According to hybrid DFT (HSE06), an Ga3≡As• dangling bond near the HfO2/GaAs(110) interface (1.2 Å into the GaAs from interface 2, the lower (110) face of GaAs against HfO2, total charge 0, reaction: As• + H2O → As-OH + H) (remark: one path at one site in one model; the released atom ends up bonded, not free; an end point may not be fully relaxed; the path dips below its start; not checked against measurements) has an initial-state energy relative to the isolated neutral dangling bond and gas-phase H2O of -0.35 eV.